DFT results

MgO4Zn3 (No. 156) was studied in SevenNet-l3i5 (machine-learned potential), where its ΔEf equals -1.7 eV/atom. NbSe2Te2W (No. 156) was studied in DFT-LDA, where its ΔEf equals -0.5 eV/atom. Within DFT (PBE), ZrOS (P213) is found to have a ΔEf of -2.5 eV/atom. Ba2O6PbZr (No. 123) was studied in r2SCAN meta-GGA (remark: doubtful: it includes the strain energy of another functional's geometry), where its ΔEf equals -2.8 eV/atom. AgLiO (No. 123) was studied in revPBE, where its ΔEf equals -0.8 eV/atom. HfO5W (No. 107) was studied in r2SCAN meta-GGA (remark: doubtful: it includes the strain energy of another functional's geometry), where its ΔEf equals -2.7 eV/atom. Within DFT (PBEsol), BaO4Se (No. 216) is found to have a ΔEf of -1.6 eV/atom. In experiments on BaO4Se (Pnma), the formation enthalpy is -1146.4 kJ/mol (single crystal, 298.15 K). Mg6SSeTe4 (No. 143) was studied in r2SCAN meta-GGA, where its ΔEf equals -1.2 eV/atom.